HSE06 on r²SCAN+rVV10 geometries predicts that NaCl-type AlN with titanium substituting for 2.08% of the cations and carbon for 2.08% of the anions (zero external stress, random alloy modelled by one Al47TiCN47 SQS) (remark: not checked against measurements) has a highest occupied level relative to that of the wurtzite phase, aligned at the anions of 0.73 eV and a CBM offset from the wurtzite phase with alignment at the anions of -0.69 eV.
HSE06 on r²SCAN+rVV10 geometries predicts that sphalerite-type ZnS with Ca occupying 8.33% of the cation sublattice (zero external stress, random alloy modelled by one Zn44Ca4S48 SQS) (remark: not checked against measurements) has a highest occupied level relative to that of the wurtzite phase, aligned at the anions of 0.00 eV and a CBM offset from the wurtzite phase with alignment at the anions of -0.06 eV.
HSE06 on r²SCAN+rVV10 geometries predicts that layered hexagonal (held flat) AlN with Be on 12.5% of the cation sites and Ge on 12.5% of the cation sites (stress-free, one quasi-random Al36Be6Ge6N48 cell) (remark: not checked against measurements) has a highest occupied level relative to that of the wurtzite phase, aligned at the anions of 1.12 eV and a CBM offset from the wurtzite phase with alignment at the anions of 0.07 eV.
HSE06 on r²SCAN+rVV10 geometries predicts that zinc blende AlN with C on 2.08% of the anion sites and O on 2.08% of the anion sites (Al48CN46O periodic cell, no epitaxial constraint, relaxed lattice) (remark: not checked against measurements) has a highest occupied level relative to that of the wurtzite phase, aligned at the anions of 0.27 eV and a CBM offset from the wurtzite phase with alignment at the anions of -1.26 eV.
HSE06 on r²SCAN+rVV10 geometries predicts that (In, Lu) co-doped layered hexagonal AlN with 4.17% In and 4.17% Lu on the cation sites, layers held flat (zero external stress, random alloy modelled by one Al44In2Lu2N48 SQS) (remark: not checked against measurements) has a highest occupied level relative to that of the wurtzite phase, aligned at the anions of 1.17 eV and a CBM offset from the wurtzite phase with alignment at the anions of 0.27 eV.
HSE06 on r²SCAN+rVV10 geometries gives sphalerite-type ZnO with Ca occupying 41.7% of the cation sublattice (zero external stress, random alloy modelled by one Zn28Ca20O48 SQS) (remark: not checked against measurements) a highest occupied level relative to that of the wurtzite phase, aligned at the anions of -0.05 eV and a CBM offset from the wurtzite phase with alignment at the anions of 0.00 eV.
HSE06 on r²SCAN+rVV10 geometries gives (Li, In) co-doped layered hexagonal ZnO with 25% Li and 25% In on the cation sites, layers held flat (zero external stress, random alloy modelled by one Zn24Li12In12O48 SQS) (remark: not checked against measurements) a highest occupied level relative to that of the wurtzite phase, aligned at the anions of 0.32 eV and a CBM offset from the wurtzite phase with alignment at the anions of 0.09 eV.
HSE06 on r²SCAN+rVV10 geometries predicts that Zn/Ge co-doped rocksalt GaN with 16.7% Zn and 16.7% Ge on the cation sites (zero external stress, random alloy modelled by one Ga32Zn8Ge8N48 SQS) (remark: not checked against measurements) has a highest occupied level relative to that of the wurtzite phase, aligned at the anions of -0.19 eV and a CBM offset from the wurtzite phase with alignment at the anions of -0.96 eV.
HSE06 on r²SCAN+rVV10 geometries gives cubic zinc-blende ZnO with 4.17% of the cations substituted by Li and 4.17% by Al (zero external stress, random alloy modelled by one Zn44Li2Al2O48 SQS) (remark: not checked against measurements) a highest occupied level relative to that of the wurtzite phase, aligned at the anions of 0.08 eV and a CBM offset from the wurtzite phase with alignment at the anions of -0.14 eV.
HSE06 on r²SCAN+rVV10 geometries gives (Li, Sc) co-doped layered hexagonal ZnO with 16.7% Li and 16.7% Sc on the cation sites, layers held flat (zero external stress, random alloy modelled by one Zn32Li8Sc8O48 SQS) (remark: not checked against measurements) a highest occupied level relative to that of the wurtzite phase, aligned at the anions of 0.37 eV and a CBM offset from the wurtzite phase with alignment at the anions of 0.09 eV.
HSE06 on r²SCAN+rVV10 geometries predicts that (Li, Nb) co-doped layered hexagonal GaN with 4.17% Li and 4.17% Nb on the cation sites, layers held flat (zero external stress, random alloy modelled by one Ga44Li2Nb2N48 SQS) (remark: not checked against measurements) has a highest occupied level relative to that of the wurtzite phase, aligned at the anions of 0.46 eV and a CBM offset from the wurtzite phase with alignment at the anions of 0.00 eV.
HSE06 on r²SCAN+rVV10 geometries predicts that cubic zinc-blende GaN with 16.7% of the cations substituted by Li and 16.7% by Ta (zero external stress, random alloy modelled by one Ga32Li8Ta8N48 SQS) (remark: not checked against measurements) has a highest occupied level relative to that of the wurtzite phase, aligned at the anions of -0.49 eV and a CBM offset from the wurtzite phase with alignment at the anions of 0.10 eV.